Calculated properties

formula & symmetry & functional & orbital contribution μ$_{L}$ to the moment of the most magnetic atom in r²SCAN [μ_B] \\
\hline
MnNi$_{2}$ & I4$_{1}$/amd, no. 141 & r2SCAN with spin-orbit coupling in second variation & 0.007 \\
Mn$_{3}$Fe$_{2}$Si$_{3}$ & P6$_{3}$/mcm, no. 193 & r2SCAN with spin-orbit coupling in second variation & 0.012 \\
Ti$_{2}$Mn$_{4}$Al$_{3}$ & P-3m1, no. 164 & r2SCAN with spin-orbit coupling in second variation & 0.007 \\
NiAs-type MnSb & P6$_{3}$/mmc, no. 194 & r2SCAN with spin-orbit coupling in second variation & 0.032 \\
epsilon-Fe$_{3}$C & - & r2SCAN with spin-orbit coupling in second variation & 0.058 \\
Fe$_{3}$Co$_{4}$ & I4/mmm, no. 139 & r2SCAN with spin-orbit coupling in second variation & 0.044 \\
Mn4FeGe3 & P-31m & r2SCAN with spin-orbit coupling in second variation & 0.012 \\
FeZn & P4/mmm, no. 123 & r2SCAN with spin-orbit coupling in second variation & 0.053 \\